First-principles data

Task: estimate the transition-state theory on rev-vdW-DF2//r2SCAN+rVV10 result for the reaction HfCl4 → HfCl3* + Cl* at a full inhibitor layer of 1,2,4-triazole (bound by triazole + OH* → C2H2N3* + H2O; 4.2 per nm²), less one molecule per cell, on amorphous HfO2 with 6.7 OH per nm² (1.19 nm² cell, gas at 10 Pa) (remark: not checked against measurements; an unconfirmed saddle; one patch of a glass that a learned potential made; the product can fall back, so it assumes a further step that takes 1 s; with estimated vibrations).
Answer: log10 of the net rate per site in s⁻¹, ignoring competing reactions (150 °C) -1.5, log10 of the net rate per site in s⁻¹, ignoring competing reactions (250 °C) -2.7 and log10 of the net rate per site in s⁻¹, ignoring competing reactions (350 °C) -4.4